With LC-ωPBE-D3(BJ)/SMD//B3LYP-D4, we obtain for the reaction of H3O⁺(aq) with the low-k SiOCH model cluster Si(CH3)(OH)2-OSiH3 that hydrolyzes the Si–O bond (2 further explicit waters, etchant at 1 mol/L, associative path) (remark: this method missed its lab check; the change with temperature is unreliable; probably too high, as the hydronium must stay beside the bond) a log10 of the Eyring rate per bond in s⁻¹ (80 °C, 1 mol/L of etchant) of -1.9 and a log10 of the Eyring rate per bond in s⁻¹ (160 °C, 1 mol/L of etchant) of -0.8.